## indium gallium zinc oxide (ZnInGaO4) (space group R3m, rhombohedral), Fe incorporated on the Ga sublattice (Fe(Ga)), 1×10²⁰ neutral defects per cm³, each with 5 unpaired electrons, host modeled as ordered
r2SCAN + T-matrix and Boltzmann transport results
remark: this method missed its lab check; leaves out scattering by the defect's spin or reorientation; the real, disordered material conducts heat much less well
phonon thermal conductivity normal to the c-axis at 300 K: 27.1 W/(m·K)
κL ∥ c at 300 K: 19.6 W/(m·K)

## 3C-silicon carbide (space group F-43m, cubic), Fe incorporated on the Si sublattice (Fe(Si)), charge state +1, 1 unpaired electron, free-carrier scattering neglected, defect concentration 1 × 10²⁰ cm⁻³
HSE06 (partly with r2SCAN force constants) + T-matrix and Boltzmann transport results
remark: the same calculation in r2SCAN missed its lab check on dopants that give free carriers; the defect's scattering is probably a little low; leaves out scattering by the defect's spin or reorientation; may not be converged in the phonon mesh; from a small supercell, whose images affect the defect strongly
lattice thermal conductivity at 300 K with defect scattering from force-constant changes only: 358 W/(m·K)

## beta-gallia, Au incorporated on the Ga sublattice (Au(Ga)), octahedral Ga site, +2 charge state, free-carrier scattering neglected, defect concentration 1×10²⁰ cm⁻³, directionally averaged
HSE06 (partly with r2SCAN force constants) + T-matrix and Boltzmann transport results
remark: the same calculation in r2SCAN missed its lab check on dopants that give free carriers; the defect's scattering is probably a little low
κL (300 K, boundary MFP 20 nm): 5.06 W/(m·K)
κL (300 K, boundary MFP 100 nm): 7.80 W/(m·K)
κL (300 K, boundary MFP 1000 nm): 11.5 W/(m·K)

## sapphire (aluminium oxide), N in an interstitial position (N(i)), direction-averaged, q = -3, n_def = 1e20 cm⁻³, carrier-phonon scattering not included
r2SCAN + T-matrix and Boltzmann transport results
remark: this method missed its lab check on dopants that give free carriers; the defect's scattering is probably a little low
κL (300 K, boundary MFP 20 nm): 9.94 W/(m·K)
κL (300 K, boundary MFP 100 nm): 15.4 W/(m·K)
κL (300 K, boundary MFP 1000 nm): 23.1 W/(m·K)

## cubic indium(III) phosphide (space group F-43m, cubic), Nb incorporated on the In sublattice (Nb(In)), charge state +2, free-carrier scattering neglected, defect concentration 1 × 10²⁰ cm⁻³
r2SCAN + T-matrix and Boltzmann transport results
remark: this method missed its lab check on dopants that give free carriers; the defect's scattering is probably a little low
κL (300 K, boundary MFP 20 nm): 3.58 W/(m·K)
κL (300 K, boundary MFP 100 nm): 7.62 W/(m·K)
κL (300 K, boundary MFP 1000 nm): 14.8 W/(m·K)

## diamond cubic silicon, substitutional O (O(Si)), neutral, O relaxed off-center, resembling a vacancy-interstitial pair
r2SCAN + T-matrix and Boltzmann transport results
remark: this method missed its lab check; rough, as it's largely extrapolated to long waves
lattice thermal conductivity κL (300 K, 1e21 defects/cm³): 15.8 W/(m·K)

## zinc-blende Ge0.5Si0.5, Er incorporated on the Si sublattice (Er(Si)), chemically ordered cell, net defect charge +1, Er relaxes away from the substitutional site, carrier scattering of phonons omitted
r2SCAN + T-matrix and Boltzmann transport results
remark: this method missed its lab check on dopants that give free carriers; rough, as it's largely extrapolated to long waves; rough, as its electronic state depends on the k-points; the real, disordered material conducts heat much less well; sensitive to a small gap between the defect's levels
lattice thermal conductivity κL (300 K, 1e21 defects/cm³): 8.01 W/(m·K)

## magnesia (MgO) (space group Fm-3m, cubic), H in an interstitial position (H(i)), charge state -1, free-carrier scattering neglected, defect concentration 1 × 10²⁰ cm⁻³
r2SCAN + T-matrix and Boltzmann transport results
remark: this method missed its lab check on dopants that give free carriers; the defect's scattering is probably a little low
κ_lat at 300 K with defect-induced IFC changes alone (defect mass set to zero): 40.5 W/(m·K)

## cubic aluminium phosphide, H in an interstitial position (H(i)), charge state +1, free-carrier scattering neglected, defect concentration 1 × 10²⁰ cm⁻³
PBEsol (partly with r2SCAN force constants) + T-matrix and Boltzmann transport results
remark: the same calculation in r2SCAN missed its lab check on dopants that give free carriers; the defect's scattering is probably a little low; rough, as an atom is too loosely held to be harmonic; rough, as it relaxed to another structure than r2SCAN's; that move may be an artifact of one k-point
κ_lat at 300 K with defect-induced IFC changes alone (defect mass set to zero): 35.9 W/(m·K)

## 2H-aluminum nitride, vacant N lattice site, direction-averaged, q = +1, n_def = 1e20 cm⁻³, carrier-phonon scattering not included
PBEsol (partly with r2SCAN force constants) + T-matrix and Boltzmann transport results
remark: the same calculation in r2SCAN missed its lab check on dopants that give free carriers; the defect's scattering is probably a little low; a lower structure may have been missed; this charge state may not be the stable one
κL (300 K, boundary MFP 20 nm): 28.0 W/(m·K)
κL (300 K, boundary MFP 100 nm): 57.7 W/(m·K)
κL (300 K, boundary MFP 1000 nm): 103 W/(m·K)

## carbon (C) (space group Fd-3m, cubic), substitutional Ga (Ga(C)), charge state -1, free-carrier scattering neglected, defect concentration 1 × 10²⁰ cm⁻³
HSE06 (partly with r2SCAN force constants) + T-matrix and Boltzmann transport results
remark: the same calculation in r2SCAN missed its lab check on dopants that give free carriers
lattice thermal conductivity at 300 K with defect scattering from the mass difference only: 675 W/(m·K)
lattice thermal conductivity at 300 K with defect scattering from force-constant changes only: 1220 W/(m·K)

## zinc-blende boron nitride, Fe incorporated on the B sublattice (Fe(B)), charge state +1, free-carrier scattering neglected, defect concentration 1 × 10²⁰ cm⁻³
PBEsol (partly with r2SCAN force constants) + T-matrix and Boltzmann transport results
remark: the same calculation in r2SCAN missed its lab check on dopants that give free carriers; from a small supercell, whose images affect the defect strongly
lattice thermal conductivity at 300 K with defect scattering from the mass difference only: 391 W/(m·K)

## diamond-cubic germanium (space group Fd-3m, cubic), substitutional Li (Li(Ge)), defect charge -3, off-center Li resembling an interstitial next to a vacancy, scattering by free carriers excluded, 1e20 defects per cm³
r2SCAN + T-matrix and Boltzmann transport results
remark: this method missed its lab check on dopants that give free carriers; rough, as its electronic state depends on the k-points; rough, as an atom is too loosely held to be harmonic; sensitive to a small gap between the defect's levels
lattice thermal conductivity at 300 K with defect scattering from the mass difference only: 51.1 W/(m·K)
lattice thermal conductivity at 300 K with defect scattering from force-constant changes only: 21.8 W/(m·K)

## wurtzite gallium(III) nitride, B in an interstitial position (B(i)), charge state +3, free-carrier scattering neglected, directionally averaged
r2SCAN + T-matrix and Boltzmann transport results
remark: this method missed its lab check on dopants that give free carriers; the defect's scattering is probably a little low; rough, as it's largely extrapolated to long waves
lattice thermal conductivity κL (300 K, 1e21 defects/cm³): 22.8 W/(m·K)

## 3C-gallium(III) phosphide, Na incorporated on the Ga sublattice (Na(Ga)), charge state -2, free-carrier scattering neglected, defect concentration 1 × 10²⁰ cm⁻³
r2SCAN + T-matrix and Boltzmann transport results
remark: this method missed its lab check on dopants that give free carriers; the defect's scattering is probably a little low
lattice thermal conductivity at 300 K with defect scattering from force-constant changes only: 33.1 W/(m·K)

## bixbyite indium sesquioxide, As in an interstitial position (As(i)), charge state +3, free-carrier scattering neglected, defect concentration 1 × 10²⁰ cm⁻³
HSE06 (partly with r2SCAN force constants) + T-matrix and Boltzmann transport results
remark: the same calculation in r2SCAN missed its lab check on dopants that give free carriers; the defect's scattering is probably a little low; rough, as an atom is too loosely held to be harmonic
κL (300 K, boundary MFP 20 nm): 2.81 W/(m·K)
κL (300 K, boundary MFP 100 nm): 3.60 W/(m·K)
κL (300 K, boundary MFP 1000 nm): 4.37 W/(m·K)

## beta-Si3N4 (space group P63/m), S on N's site, 2c (on the threefold axis) N site, charge +1, no free-carrier scattering, 1e20 defects/cm³
PBEsol (partly with r2SCAN force constants) + T-matrix and Boltzmann transport results
remark: the same calculation in r2SCAN missed its lab check on dopants that give free carriers; the defect's scattering is probably a little low; this method makes the pure crystal's conductivity far too high
phonon thermal conductivity normal to the c-axis at 300 K: 74.3 W/(m·K)
κL ∥ c at 300 K: 151 W/(m·K)

## monoclinic HfO2 (space group P21/c), vacancy on Hf's site, charge -4, no free-carrier scattering, 1e20 defects/cm³, averaged over directions
HSE06 (partly with r2SCAN force constants) + T-matrix and Boltzmann transport results
remark: the same calculation in r2SCAN missed its lab check on dopants that give free carriers; the defect's scattering is probably a little low; the change in the bonds probably reaches beyond the atoms calculated; the host's anharmonic force constants fit less well than usual; a lower structure may have been missed; this charge state may not be the stable one
κL (300 K, boundary MFP 20 nm): 4.07 W/(m·K)
κL (300 K, boundary MFP 100 nm): 5.58 W/(m·K)
κL (300 K, boundary MFP 1000 nm): 7.44 W/(m·K)

## zincite (zinc(II) oxide), Na incorporated on the Zn sublattice (Na(Zn)), direction-averaged, q = -1, n_def = 1e20 cm⁻³, carrier-phonon scattering not included
HSE06 (partly with r2SCAN force constants) + T-matrix and Boltzmann transport results
remark: the same calculation in r2SCAN missed its lab check on dopants that give free carriers
lattice thermal conductivity at 300 K with defect scattering from the mass difference only: 49.6 W/(m·K)

## cubic boron arsenide, Si incorporated on the As sublattice (Si(As)), charge state -1, free-carrier scattering neglected
r2SCAN + T-matrix and Boltzmann transport results
remark: this method missed its lab check on dopants that give free carriers
lattice thermal conductivity κL (300 K, 1e17 defects/cm³): 1440 W/(m·K)
κL at 300 K with 1 × 10¹⁸ defects/cm³: 1310 W/(m·K)
κ_lat(300 K) at a defect concentration of 1×10¹⁹ cm⁻³: 780 W/(m·K)
κL at 300 K with 1 × 10²⁰ defects/cm³: 259 W/(m·K)
lattice thermal conductivity κL (300 K, 1e21 defects/cm³): 94.1 W/(m·K)